Calculated properties

compound, space group, functional, remark, formation energy referenced to the I-42m phases of Li₂PbGeSe₄ and Li₂PbGeS₄ [meV per atom]
Li₂PbGeSe₃S, No. 8, rSCAN, doubtful: it includes the strain energy of another functional's geometry, -0.642